| Crystal | Space group | Theory | Result | experimental value |
|---|---|---|---|---|
| Zr5Pb3N | P63/mcm | r2SCAN meta-GGA | density 9.76 g/cm³; cohesive energy 5.36 eV/atom; states at Fermi level 0.562 per eV per atom | - |
| IrSrP | I4₁md, #109 | r2SCAN meta-GGA | density 8.25 g/cm³; cohesive energy 5.06 eV/atom; states at Fermi level 0.49 per eV per atom | - |
| TiLi₃SbO₆ | C2, #5 | r2SCAN meta-GGA | density 4.18 g/cm³; cohesive energy 4.98 eV/atom | - |
| WTaRbO₆ | P4₁, #76 | r2SCAN meta-GGA | density 6.49 g/cm³; cohesive energy 6.45 eV/atom | - |
| gamma-MgH₂ | Pbcn, #60 | r2SCAN meta-GGA | density 1.47 g/cm³; energy above competing phases -263 meV/atom; cohesive energy 2.39 eV/atom | MgH2 (P42/mnm): cohesive energy 2.27 eV per atom; MgH2 (tetragonal, P42/mnm): density 1.45 g/cm³ (298 K) |
| tetragonal InTlTe₂ | - | r²SCAN+rVV10 | density 7.23 g/cm³; energy above competing phases -82 meV/atom | - |
| PtThP | P6̄m2, #187 | r2SCAN meta-GGA | density 12.40 g/cm³; energy above competing phases -43 meV/atom; cohesive energy 6.48 eV/atom; states at Fermi level 0.68 per eV per atom | - |
| Rb2K2I | P4/nmm | r²SCAN+rVV10 | density 1.83 g/cm³; cohesive energy 1.65 eV/atom | - |